Compound; Symmetry; Theory; Result
CuSc7S6; R-3; r2SCAN meta-GGA; "volumetric mass density 3.79 g/cm³; decomposition energy (negative if stable) 15 meV atom⁻¹; cohesive energy of the solid 5.40 eV/atom; Fermi-level density of states 0.38 per eV per atom"
HgGa₂O₄; Fd3̄m; HSEsol; "calculated smallest direct band-gap energy Eg,dir 2.27 eV; calculated electronic band gap Eg with SOC included 2.16 eV; volumetric mass density 8.42 g/cm³; decomposition energy (negative if stable) 29 meV atom⁻¹"
Rb2Zn3Sn2S8; C222; r2SCAN meta-GGA; bulk modulus K 42 GPa
Mg₂CdF₆; P3̄1m; DFT (PBEsol); calculated smallest direct band-gap energy Eg,dir 5.20 eV
Na₃MoO₄(OH); Pnma; HSE06 hybrid DFT; calculated energy gap 5.0 eV
Hf₅O₉S; P1̄; r2SCAN meta-GGA; bulk modulus K 188 GPa
RbAg₂TaSe₄; I222; r²SCAN+rVV10; volume per atom 28 A^3/atom
MgPtO2(OH)2; C2/c; r2SCAN meta-GGA; bulk modulus K 98 GPa